{"formula": "atomic Cl adsorbed on Si-terminated C54-TiSi2(111)", "xc": "rev-vdW-DF2", "remark": "this method missed its lab check", "E_ads (negative if bound) [eV]": -3.30, "formation energy referenced to gas-phase HCl and H2 [eV]": -1.02}
{"formula": "clean Ru(0001)", "case": "reaction MoCl5 → MoCl5* (between the inhibitors) at a full inhibitor layer of ethanol (bound by EtOH → C2H5O* + ½ H2; 5.7 per nm²), supercell area 1.57 nm², p_gas = 10 Pa", "xc": "transition-state theory on r2SCAN+rVV10", "remark": "not checked against measurements; from a constrained structure, not a true saddle; the adsorbed precursor is ionized, so this holds only at about one per cell; the inhibitors move aside, over an unknown barrier; the top may be a constrained point on the way into the layer; with estimated vibrations", "log10 of the net turnover frequency in s⁻¹ at 250 °C, neglecting competing reactions": 4.1, "log10 of the net turnover frequency in s⁻¹ at 400 °C, neglecting competing reactions": 4.1, "log10 of the net turnover frequency in s⁻¹ at 550 °C, neglecting competing reactions": 3.7}
{"formula": "regular Si atom (as a self-trapping site) near the interface of Si4O5N2 on Si(001)", "case": "interface 1, depth 0.6 Å into a-Si4O5N2, CN(N) = 1, CN(O) = 3", "xc": "HISS", "remark": "one site in one model; shallow levels aren't counted", "stable defect charge state q from VBM to CBM of Si [e]": 0.00}
{"formula": "SiH3SiHSiH3 adsorbed on the Cp-precovered, Ni/Si-terminated NiSi(111) surface (1.9 Cp/nm²)", "case": "slab cell with a surface area of 1.54 nm²", "xc": "optB88-vdW//rev-vdW-DF2", "remark": "the same calculation in rev-vdW-DF2 missed its lab check on clean surfaces", "formation energy referenced to gas-phase SiH4 and H2 [eV]": -1.35}
{"formula": "H/Si(001)-(2×1) with one subsurface C atom under the active site", "case": "reaction BH3(g) + H* → BH2* + H2(g) (exchange with a surface group; the two bonds swap partners) at a surface Si atom, in-plane supercell area 2.36 nm²", "xc": "rev-vdW-DF2//r2SCAN+rVV10", "remark": "not checked against measurements", "reaction energy from separated reactants to separated products [eV]": -0.32, "energy of reaction from isolated reactants to adsorbed products, before any product desorbs [eV]": -0.32, "ΔE_des of the gaseous product [eV]": 0.00}
{"formula": "Σ17(530)[001] symmetric tilt grain boundary of fcc aluminum", "xc": "r²SCAN", "largest interstitial void radius, measured to the nearest nucleus [Å]": 2.26}
{"formula": "gas-phase ion-pair formation e⁻ + PH2Ph → PH2⁻ + Ph⁺ + e⁻", "xc": "CCSD(T)//ωB97X-D3(BJ)", "remark": "not checked against measurements", "Eth (thermochemical, 0 K) [eV]": 10.52}
{"formula": "single gas-phase pair of neutral Cr and Tl atoms", "case": "state: lowest found, energy reference: free atoms", "xc": "scalar-relativistic r2SCAN", "remark": "not checked against measurements", "interaction potential at an internuclear distance of 0.3 Å [eV]": 10732.8, "interaction potential at an internuclear distance of 0.35 Å [eV]": 7135.7, "interaction potential at an internuclear distance of 0.4 Å [eV]": 4862.8, "interaction potential at an internuclear distance of 0.45 Å [eV]": 3431.2, "interaction potential at an internuclear distance of 0.5 Å [eV]": 2491.4, "interaction potential at an internuclear distance of 0.6 Å [eV]": 1368.2}
{"formula": "amorphous Ta2O5 surface bearing 4.7 OH groups per nm²", "case": "bis(2,4-dimethylpentadienyl)ruthenium adsorbed, in-plane cell area 1.27 nm²", "xc": "transition-state theory on r2SCAN+rVV10", "remark": "not checked against measurements; one patch of a glass that a learned potential made; the slab has a lower form", "Arrhenius Ea for molecular desorption at 250 °C [eV]": 1.28, "log10 of the attempt frequency for molecular desorption in s⁻¹ at 250 °C": 18.3, "log10(k_des/s⁻¹) for molecular desorption at 150 °C": 3.0, "log10(k_des/s⁻¹) for molecular desorption at 250 °C": 6.0, "log10(k_des/s⁻¹) for molecular desorption at 350 °C": 7.9, "log10(k_des/s⁻¹) for molecular desorption at 450 °C": 9.3}
{"formula": "rough Ir(100) (fcc, 0.5 ML self-adatoms, random lattice sites)", "case": "average of 2 samples, 118 Å² surface supercell", "xc": "LAK + Boltzmann transport", "remark": "the same calculation in r2SCAN missed its lab check", "complement of the specularity parameter, 1 - p (0 for specular scattering)": 0.856, "thickness-normalised excess resistivity Δρ·d for one surface of a thick film [μΩ cm nm]": 6.42}
{"formula": "CaCu4P2", "sg": "P4_2/mnm, #136", "case": "r2SCAN-relaxed structure", "xc": "LAK + Boltzmann transport with a constant mean free path", "remark": "not checked against measurements", "three-axis-averaged transverse orbital Δρ/ρ(0) at Bℓ = 100 T nm (ℓ the mean free path) [%]": 1.4, "three-axis-averaged transverse orbital Δρ/ρ(0) at Bℓ = 1000 T nm (ℓ the mean free path) [%]": 42, "ordinary (orbital) longitudinal magnetoresistance averaged over three axes at a field–mean-free-path product of 100 T nm [%]": 0.90, "ordinary (orbital) longitudinal magnetoresistance averaged over three axes at a field–mean-free-path product of 1000 T nm [%]": 21}
{"formula": "reaction 2 AlH3(N(CH3)3)(g) + 2 MoOCl4(g) → Mo(s) + MoO2Cl2(g) + 2 AlCl3(g) + 2 N(CH3)3(g) + 3 H2(g)", "xc": "optB88-vdW//rev-vdW-DF2", "remark": "this method missed its lab check, putting depositions too far uphill", "electronic energy of reaction [eV]": -4.65, "Gibbs free energy change at 200 °C for gaseous reactants and products each at 1 bar [eV]": -7.32, "Gibbs free energy change at 300 °C for gaseous reactants and products each at 1 bar [eV]": -7.84, "Gibbs free energy change at 400 °C for gaseous reactants and products each at 1 bar [eV]": -8.35}
{"formula": "O vacancy near the (11-20)-oriented 4H-SiC/SiO2 interface", "case": "4.7 Å deep in the a-SiO2 layer measured from interface 2, bonded to 2 Si", "xc": "TASK", "remark": "one site in one model; a metastable level in HSE06; not converged with the cell's size; the same calculation in HSE06 missed its lab check", "thermodynamic charge-state transition energy (+2/+1) measured from the valence band top of 4H-SiC [eV]": 1.41}
{"formula": "In-Ga-Zn oxide (amorphous, 10:1:1 metal atomic ratio)", "case": "O atom (bonded to 3 In; 2.48 Å from the defect) at interstitial H (charge -1; as H on metal; nearest metals In at 2.0 Å, In at 2.0 Å, In at 2.5 Å, In at 3.0 Å and Zn at 3.1 Å)", "xc": "LAK on r2SCAN geometries", "remark": "such values missed their lab check; a learned potential made the glass; usually not the lowest form at this charge", "nuclear quadrupole coupling constant C_Q of ¹⁷O [MHz]": 6.69}
{"formula": "wurtzite CoO(0001) with 5.7 bridging OH per nm² (a model of cobalt's native oxide)", "case": "MoOF4 adsorbed, 1.40 nm² cell, gas at 10 Pa", "xc": "transition-state theory on HSE06-D3(BJ)//r2SCAN+rVV10", "remark": "not checked against measurements; includes a rearrangement of the surface", "base-10 logarithm of the equilibrium fractional coverage of the intact adsorbate at 250 °C, without reactions": 0.0}
{"formula": "t-phase Hf0.5Zr0.5O2 (space group P42/nmc) with 12.5 cation% Ce", "case": "εxx = εyy = -2% referred to the polar phase's (001) plane, this phase's own lowest-energy orientation, one SQS realization, Hf14Zr14Ce4O64", "xc": "r2SCAN+rVV10", "cell volume normalized per cation site [Å^3]": 33.89, "in-plane film stress, averaged over the two in-plane directions (tensile > 0) [GPa]": -3.0}